Computed values

With r²SCAN+rVV10, we obtain for the 6-cation-layer free-standing (10$\bar{1}$0) slab of hexagonal wurtzite GaN (P63mc) (2×1 cell, bare, 1 Sc_Ga per 33 Å² cell, dopants in the second cation layer) (remark: this method missed its lab check) a segregation energy from the film's middle (negative if favorable) of -0.038 eV per Sc.

With one-shot HSE06 on r²SCAN+rVV10 orbitals and geometries, we obtain for a free-standing (100) slab of polar orthorhombic (Pca21) Hf$_{0.5}$Zr$_{0.5}$O$_2$ with 6 cation layers (P ∥ c, alternating Hf/Zr planes, 1×2 supercell, unpassivated, 2 Sc_Hf + 1 V_O per 51 Å² cell, dopants in the topmost cation layer of the face with the lower pre-doping vacuum level) (remark: the same calculation in r2SCAN+rVV10 missed its lab check; the doped film is only metastable with the dopants in the middle; includes a rearrangement of a face with the dopants in the middle) a segregation energy from the film's middle (negative if favorable) of -0.580 eV per Sc.

Calculations on the 6-cation-layer free-standing (10$\bar{1}$0) slab of hexagonal wurtzite AlN (P63mc) (3×2, bare, 1 Sc for Al per cell (92 Å²), dopants in the topmost cation layer) with r²SCAN on r²SCAN+rVV10 geometries (remark: the same calculation in r2SCAN+rVV10 missed its lab check) yield a segregation energy from the film's middle (negative if favorable) of -1.144 eV per Sc.